Formula	Symmetry	Case	Functional	Remark	Result
Rh₃Co	Pm3̄m, No. 221	+1.5% uniaxial strain along [110]	GGA-PBEsol	-	orbital magnetic moment of the most magnetic element 0.087 μ_B; ΔE vs. the undeformed cell 3.100 meV atom⁻¹; uniaxial stress σ (positive in tension) 5.376 GPa
NaMnHf2F11	C2/m	-	PBE+U	-	a-axis length 9.273 angstrom; cell length b 6.894 angstrom; c 7.826 angstrom; conventional unit cell angle β 115.8 deg
Ta₂Co	I4/mcm, No. 140	-	r²SCAN	doubtful: the average over energy may be far from the value at the Fermi level itself, and can even change the other way	electronic density of states near the Fermi level (within about 0.2 eV) 0.829 states/eV per atom
In₄NP₂Sb	P3m1, No. 156	-	PET-OMat-S (machine-learned potential)	without LO-TO splitting	highest Γ-point phonon frequency 477 cm-1